Formula; Symmetry; System; Method; Result; expt.
palladium iridium fluoride PdIrF6; R-3, no. 148; -; r2SCAN; "density 6.50 g/cm³; energy above competing phases -71 meV/atom; cohesive energy 3.65 eV/atom"; -
LiTl2; P63/mcm; no spin; r2SCAN; "density 8.97 g/cm³; cohesive energy 1.99 eV/atom; states at Fermi level 0.429 per eV per atom"; -
mercury iron iodide HgFeI4; I-4, no. 82; -; r²SCAN+U+rVV10; theoretical band gap 2.03 eV; -
cesium thallium fluoride Cs2Tl7F9; P3, no. 143; -; r2SCAN; magnetic moment 0.00 μB per atom; -
Hg2B6O11; P1, no. 1; -; PBE; theoretical band gap 4.20 eV; -
K2Cu3FeS4; P42/nnm; -; r2SCAN; formation energy -0.81 eV per atom; -
cerium nickel silicide CeNi3Si2; Cmmm, no. 65; -; r2SCAN; "density 7.44 g/cm³; energy above competing phases 58 meV/atom; cohesive energy 5.21 eV/atom; states at Fermi level 0.77 per eV per atom"; -
thallium hafnium fluoride Tl2HfF6; C2/c, no. 15; -; HSE06; theoretical least direct gap 4.84 eV; -
intermetallic In4Ga2Bi3; R-3m, no. 166; -; r2SCAN; "density 8.19 g/cm³; cohesive energy 2.33 eV/atom; states at Fermi level 0.522 per eV per atom"; -
RbCu2TaSe4; Ama2; -; PBE; "density 5.23 g/cm³; energy above competing phases -10 meV/atom; cohesive energy 4.06 eV/atom"; -
intermetallic Cs2NaGaBi2; Ibam, no. 72; -; PBE; magnetic moment 0.00 μB per atom; -
RhVO4 (rhodium vanadate); Cmm2, no. 35; -; HSE06; theoretical least direct gap 1.08 eV; -
silver chromium sulfide Ag4Cr5S10; C2/m, no. 12; -; r²SCAN+rVV10; magnetic moment 0.74 μB per atom; -
Cd(OH)2 (cadmium hydroxide); Cmc2_1, no. 36; -; r²SCAN+D4; formation energy -1.16 eV per atom; Cd(OH)2 (P-3m1): formation enthalpy = -560.7 kJ/mol (298 K, precipitate)
Fe(OH)3 (ferric hydroxide); Cc, no. 9; transition: Néel; r²SCAN+U+rVV10 fit to orders, Monte Carlo; Néel temperature by the fit to orders 410 K; "Fe(OH)3 (bernalite, Immm): Néel temperature = 427 K (approximate; weakly ferromagnetic)"
Sc5TiGa3; P6322; -; PBE; magnetic moment 0.24 μB per atom; -
Pd2Au7P; P-6m2; -; r2SCAN; volume 16.9 Å³ per atom; -
olivine-type lithium magnesium phosphate; -; -; r²SCAN0; magnetic moment 0.00 μB per atom; -
ThGe2 (thorium digermanide); I4_1/amd, no. 141; -; r2SCAN; magnetic moment 0.00 μB per atom; -
cesium iridium sulfide CsIrS2; R3m, no. 160; -; r2SCAN; electronic permittivity by r2SCAN 8.11; -
MnScF6; C2/m; -; HSE06; band gap by HSE06 3.12 eV; -
tetradymite Bi2Te2S; -; -; r²SCAN+rVV10; "density 7.33 g/cm³; energy above competing phases -9 meV/atom; cohesive energy 2.98 eV/atom"; density = 7.581 g/cm³ (tetradymite, natural mineral)
rubidium copper tantalum telluride RbCu2TaTe4; Ama2, no. 40; -; r²SCAN+rVV10; volume 30.9 Å³ per atom; -
Sr2MnAs2; Ibam; -; r2SCAN; "density 4.62 g/cm³; energy above competing phases -55 meV/atom; cohesive energy 3.70 eV/atom"; -